DFT-PBEsol gives CsYZnS3 (space group Cmcm) a cell volume per atom of 26.2 Å³/atom.

DFT (r2SCAN) predicts that SnBiPSe (space group R3m) has a heat of formation of -0.19 eV per atom.

anisotropic Eliashberg theory in r2SCAN gives Ba6IrAu (space group R3) a T_c (anisotropic Eliashberg, r2SCAN) of 0.0 K.

r2SCAN+rVV10 gives In3AlN4 (space group I-42m) a net magnetization of 0.00 μB per atom.

DFT (r2SCAN) predicts that the (110) surface plane of LaPd (space group Pm-3m) has an E_vac − E_F of 2.61 eV.

DFT (r2SCAN) gives CaAs2O6 (space group P63/mcm) a density ρ of 4.58 g/cm^3, an energy relative to competing phases of -70 meV/atom and a cohesion energy of 4.70 eV per atom.

r2SCAN+rVV10 predicts that the (001) surface plane of TlAg3In2S6 (space group C222) has an IP of 5.08 eV.

r2SCAN+rVV10 predicts that CaHf3S6 (space group C2/m) has a degree of current spin polarization (negative when minority-spin dominated) of 0.00 %, a root-mean-square band velocity at E_F of 6.01 10⁵ m/s, a min. plasma freq. over all directions of 1.48 eV, a product of bulk resistivity and electron mean free path of 21.5 10⁻¹⁶ Ω m², a ρ_0λ along the optimal transport axis of 14.7 10⁻¹⁶ Ω m² and a product of bulk resistivity and mean free path along the least favourable axis of 130.9 10⁻¹⁶ Ω m².